First-principles data

cubic Ti₃Cu [Pm3̄m, cubic] (under biaxial strain of -0.5% in the (110) plane) was studied in EAM (force field), where its energy relative to the unstrained cell equals 0.479 meV/atom and its mean in-plane stress, positive in tension equals -0.939 GPa.